Simulation summary

Calculations on GaTaVO₆ [P4₂nm, #102] with r2SCAN+U yield an electron mass (in the ab plane) of 10 m_e and an electron mass (along c) of 46 m_e.